Computed values

Calculations on the CrSi2-type Sn2Hf (11-21) surface with RPBE (remark: on (11−21), next to Hf) yield a ΔE‡(H2O* dissociation, RPBE) of 0.57 eV and a RPBE energy of the H2O dissociation transition state relative to the gas-phase molecule and clean surface of -0.057 eV.
Calculations on the (010) surface of La2Ir3Al5 (Ibam) with RPBE (remark: on (010), O next to Al and La, H to Al, Ir and La) yield a ΔE‡(H2O* dissociation, RPBE) of 0.44 eV and a RPBE energy of the H2O dissociation transition state relative to the gas-phase molecule and clean surface of -0.043 eV.